Simulation summary

Calculations on a Ga atom (bonded to 4 O; 3.45 Å from the defect) at an O vacancy (charge +2; the missing O was bonded to 1 Ga and 2 Zn; nearest metals Zn at 2.5 Å, Zn at 2.5 Å, Ga at 2.8 Å, Ga at 3.1 Å and Ga at 3.4 Å) in Ga-Zn-O in the amorphous phase (Ga:Zn at. ratio 1:1) with r²SCAN (remark: such values missed their lab check; a learned potential made the glass; includes a lasting rearrangement of the glass) yield a quadrupole coupling C_Q of ⁷¹Ga of 17.2 MHz and a field-gradient asymmetry η of 0.56.
Calculations on a Ga atom (bonded to 5 O; to 4 O without the defect; 3.69 Å from the defect) at an O vacancy with one H 2.9 Å away (charge -1; as H on metal; the missing O was bonded to 2 In and 2 Ga; the metals nearest to the vacant site are Zn at 0.9 Å, In at 2.2 Å, In at 2.4 Å, Ga at 2.6 Å and Zn at 3.4 Å) in amorphous indium gallium zinc oxide with an atomic ratio of In:Ga:Zn = 2:3:1 with LAK on r2SCAN geometries (remark: such values missed their lab check; a learned potential made the glass; metals trap two of the electrons, and in HSE06 such forms are almost never as stable as charge +1) yield a quadrupole coupling C_Q of ⁷¹Ga of -25.3 MHz.
Calculations on a Ga atom (bonded to 4 O; 1.65 Å from the defect) at an O vacancy (charge +2; the missing O was bonded to 2 In and 1 Ga; nearest metals Ga at 1.7 Å, In at 2.1 Å, In at 2.3 Å, In at 3.2 Å and Ga at 3.3 Å) in amorphous indium gallium zinc oxide with an atomic ratio of In:Ga:Zn = 3:1:1 with LAK on r2SCAN geometries (remark: such values missed their lab check; a learned potential made the glass) yield a quadrupole coupling C_Q of ⁷¹Ga of 19.2 MHz.
With HSE06 on r2SCAN geometries, we obtain for a Ga atom (bonded to 4 O; 3.17 Å from the defect) at an O vacancy (charge 0; the missing O was bonded to 1 Ga and 2 Zn; nearest metals Zn at 1.5 Å, Ga at 1.7 Å, Zn at 1.9 Å, Ga at 3.2 Å and In at 3.6 Å) in amorphous indium gallium zinc oxide with an atomic ratio of In:Ga:Zn = 1:4:1 (remark: such values missed their lab check; a learned potential made the glass; includes a lasting rearrangement of the glass) a quadrupole coupling C_Q of ⁷¹Ga of 14.7 MHz.
Calculations on a Ga atom (bonded to 4 O; 3.72 Å from the defect) at interstitial H (charge +1; as a hydroxyl; nearest metals Zn at 2.4 Å, In at 2.5 Å, Zn at 2.5 Å, Ga at 2.6 Å and Zn at 2.7 Å) in amorphous indium gallium zinc oxide with an atomic ratio of In:Ga:Zn = 3:2:1 with r²SCAN (remark: such values missed their lab check; a learned potential made the glass) yield a quadrupole coupling C_Q of ⁷¹Ga of -18.9 MHz and a field-gradient asymmetry η of 0.36.
With HSE06 on r2SCAN geometries, we obtain for a Ga atom (bonded to 5 O; to 4 O without the defect; 2.63 Å from the defect) at an O vacancy (charge +2; the missing O was bonded to 3 Ga; nearest metals Ga at 1.9 Å, Ga at 2.2 Å, Ga at 2.6 Å, In at 2.8 Å and Ga at 3.1 Å) in In-Ga-O in the amorphous phase (In:Ga at. ratio 1:2) (remark: such values missed their lab check; a learned potential made the glass; includes a lasting rearrangement of the glass; the sign means little, as η is near 1) a quadrupole coupling C_Q of ⁷¹Ga of 16.7 MHz.
With r²SCAN, we obtain for a Ga atom (bonded to 4 O; 2.56 Å from the defect) at an O vacancy (charge +2; the missing O was bonded to 2 In and 1 Ga; nearest metals Ga at 2.3 Å, In at 2.5 Å, In at 2.5 Å, Ga at 2.6 Å and In at 2.9 Å) in In-Ga-O in the amorphous phase (In:Ga at. ratio 3:1) (remark: such values missed their lab check; a learned potential made the glass) a quadrupole coupling C_Q of ⁷¹Ga of 22.5 MHz and a field-gradient asymmetry η of 0.77.
With HSE06 on r2SCAN geometries, we obtain for a Ga atom (bonded to 6 O; to 5 O without the defect; 2.57 Å from the defect) at interstitial H (charge -1; as a hydroxyl; nearest metals Ga at 2.6 Å, In at 2.7 Å, Ga at 2.8 Å, Ga at 3.1 Å and Ga at 3.2 Å) in amorphous In-Ga oxide (In:Ga = 1:5) (remark: such values missed their lab check; a learned potential made the glass; metals trap two of the electrons, and in HSE06 such forms are almost never as stable as charge +1; includes a lasting rearrangement of the glass) a quadrupole coupling C_Q of ⁷¹Ga of 4.1 MHz.
With HSE06 on r2SCAN geometries, we obtain for a Ga atom (bonded to 4 O; 2.91 Å from the defect) at interstitial H (charge -1; as a hydroxyl; nearest metals Ga at 2.5 Å, Ga at 2.5 Å, Ga at 2.8 Å, Ga at 2.9 Å and Ga at 3.1 Å) in amorphous Ga2O3 (remark: such values missed their lab check; a learned potential made the glass; metals trap two of the electrons) a quadrupole coupling C_Q of ⁷¹Ga of -17.2 MHz.
With HSE06 on r2SCAN geometries, we obtain for a Ga atom (bonded to 4 O; 3.60 Å from the defect) at an O vacancy with one H 2.4 Å away (charge -1; as H on metal; the missing O was bonded to 1 Ga and 3 Zn; the metals nearest to the vacant site are Zn at 1.6 Å, Ga at 1.8 Å, Zn at 2.0 Å, Zn at 2.5 Å and Zn at 3.5 Å) in Ga-Zn-O in the amorphous phase (Ga:Zn at. ratio 1:2) (remark: such values missed their lab check; a learned potential made the glass; metals trap two of the electrons, and in HSE06 such forms are almost never as stable as charge +1) a quadrupole coupling C_Q of ⁷¹Ga of 13.0 MHz.
Calculations on a Ga atom (bonded to 5 O; 3.48 Å from the defect) at an O vacancy with one H 3.0 Å away (charge +1; as H on metal; the missing O was bonded to 2 In and 2 Ga; the metals nearest to the vacant site are In at 2.2 Å, Ga at 2.4 Å, Ga at 2.4 Å, In at 2.8 Å and Ga at 3.4 Å) in In-Ga-O in the amorphous phase (In:Ga at. ratio 1:1) with HSE06 on r2SCAN geometries (remark: such values missed their lab check; a learned potential made the glass) yield a quadrupole coupling C_Q of ⁷¹Ga of 29.0 MHz.
Calculations on a Ga atom (bonded to 4 O; 2.63 Å from the defect) at an O vacancy (charge 0; the missing O was bonded to 1 Ga and 3 Zn; nearest metals Zn at 1.5 Å, Zn at 1.6 Å, Zn at 1.6 Å, Ga at 2.6 Å and Zn at 3.2 Å) in Ga-Zn-O in the amorphous phase (Ga:Zn at. ratio 1:5) with HSE06 on r2SCAN geometries (remark: such values missed their lab check; a learned potential made the glass) yield a quadrupole coupling C_Q of ⁷¹Ga of -19.3 MHz.
With HSE06 on r2SCAN geometries, we obtain for a Ga atom (bonded to 4 O; 3.62 Å from the defect) at interstitial H (charge -1; as H on metal; nearest metals Ga at 1.6 Å, Ga at 1.6 Å, Ga at 2.9 Å, Ga at 3.0 Å and Ga at 3.3 Å) in Ga-Zn-O in the amorphous phase (Ga:Zn at. ratio 5:1) (remark: such values missed their lab check; a learned potential made the glass; usually not the lowest form at this charge; the sign means little, as η is near 1) a quadrupole coupling C_Q of ⁷¹Ga of -19.7 MHz.
Calculations on a Ga atom (neighbours O at 1.78, 1.87, 1.87 and 1.94 Å; nearest metal Zn at 2.83 Å; 1.91 Å from the defect) at an O vacancy (charge +2; the missing O was bonded to 3 Ga; nearest metals Ga at 1.7 Å, Ga at 1.9 Å, Ga at 2.5 Å, Ga at 3.3 Å and Zn at 3.3 Å) in amorphous Ga-Zn oxide (Ga:Zn = 2:1) with r²SCAN (remark: such values missed their lab check; a learned potential made the glass; includes a lasting rearrangement of the glass) yield a quadrupole coupling C_Q of ⁷¹Ga of 13.3 MHz and a field-gradient asymmetry η of 0.72.
Calculations on a Ga atom (bonded to 4 O; 2.98 Å from the defect) at interstitial H (charge -1; as a hydroxyl; nearest metals Zn at 2.3 Å, Zn at 2.3 Å, Zn at 2.6 Å, Zn at 2.7 Å and In at 2.8 Å) in amorphous indium gallium zinc oxide with an atomic ratio of In:Ga:Zn = 1:3:6 with LAK on r2SCAN geometries (remark: such values missed their lab check; a learned potential made the glass; metals trap two of the electrons, and in HSE06 such forms are almost never as stable as charge +1) yield a quadrupole coupling C_Q of ⁷¹Ga of -13.6 MHz.
Calculations on a Ga atom (bonded to 4 O; 3.94 Å from the defect) at an O vacancy with one H 3.0 Å away (charge -1; as H on metal; the missing O was bonded to 1 In and 2 Zn; the metals nearest to the vacant site are In at 1.5 Å, Zn at 1.7 Å, Zn at 2.6 Å, Ga at 3.1 Å and Zn at 3.1 Å) in amorphous indium gallium zinc oxide with an atomic ratio of In:Ga:Zn = 1:1:4 with LAK on r2SCAN geometries (remark: such values missed their lab check; a learned potential made the glass; metals trap two of the electrons, and in HSE06 such forms are almost never as stable as charge +1) yield a quadrupole coupling C_Q of ⁷¹Ga of -13.8 MHz.
With HSE06 on r2SCAN geometries, we obtain for a Ga atom (bonded to 4 O; to 5 O without the defect; 3.73 Å from the defect) at interstitial H (charge -1; as a hydroxyl; nearest metals Zn at 2.5 Å, Ga at 2.5 Å, Ga at 2.6 Å, Zn at 2.9 Å and Ga at 3.1 Å) in amorphous indium gallium zinc oxide with an atomic ratio of In:Ga:Zn = 1:2:1 (remark: such values missed their lab check; a learned potential made the glass; it may ionize in a larger cell; metals trap two of the electrons, and in HSE06 such forms are almost never as stable as charge +1; includes a lasting rearrangement of the glass) a quadrupole coupling C_Q of ⁷¹Ga of -17.9 MHz.
Calculations on a Ga atom (bonded to 6 O; 2.57 Å from the defect) at an O vacancy holding two H (charge +2; as one H on metal and a hydroxyl; the missing O was bonded to 2 In and 2 Ga; nearest metals Ga at 1.8 Å, Ga at 1.9 Å, In at 2.7 Å, In at 3.2 Å and Ga at 3.5 Å) in In-Ga-O in the amorphous phase (In:Ga at. ratio 2:1) with LAK on r2SCAN geometries (remark: such values missed their lab check; a learned potential made the glass; includes a lasting rearrangement of the glass) yield a quadrupole coupling C_Q of ⁷¹Ga of 5.7 MHz.
With HSE06 on r2SCAN geometries, we obtain for a Ga atom (with a share of the trapped electrons; neighbours O at 1.85, 1.93 and 1.98 Å; nearest metal Ga at 2.55 Å; 1.46 Å from the defect) at an O vacancy (charge 0; the missing O was bonded to 2 Ga and 1 Zn; nearest metals Ga at 1.3 Å, Ga at 1.5 Å, Zn at 3.1 Å, Ga at 3.9 Å and In at 3.9 Å) in a-InGaZnO4 at a low density of 5.24 g/cm³ (remark: such values missed their lab check; a learned potential made the glass) a quadrupole coupling C_Q of ⁷¹Ga of -27.9 MHz and a field-gradient asymmetry η of 0.65.
Calculations on a Ga atom (bonded to 4 O; 2.30 Å from the defect) at an O vacancy with one H 3.7 Å away (charge -1; as H on metal; the missing O was bonded to 2 Ga and 1 Zn; the metals nearest to the vacant site are Zn at 1.4 Å, In at 1.9 Å, Zn at 2.3 Å, Ga at 3.0 Å and Zn at 3.3 Å) in amorphous indium gallium zinc oxide with an atomic ratio of In:Ga:Zn = 1:1:2 with r²SCAN (remark: such values missed their lab check; a learned potential made the glass; metals trap two of the electrons, and in HSE06 such forms are almost never as stable as charge +1) yield a quadrupole coupling C_Q of ⁷¹Ga of 21.9 MHz and a field-gradient asymmetry η of 0.25.
Calculations on a Ga atom (bonded to 4 O; 3.93 Å from the defect) at an O vacancy (charge 0; the missing O was bonded to 2 In, 1 Ga and 1 Zn; nearest metals Zn at 1.7 Å, Ga at 2.0 Å, In at 2.4 Å, In at 2.6 Å and Ga at 3.2 Å) in amorphous indium gallium zinc oxide with an atomic ratio of In:Ga:Zn = 4:1:1 with HSE06 on r2SCAN geometries (remark: such values missed their lab check; a learned potential made the glass) yield a quadrupole coupling C_Q of ⁷¹Ga of 28.7 MHz.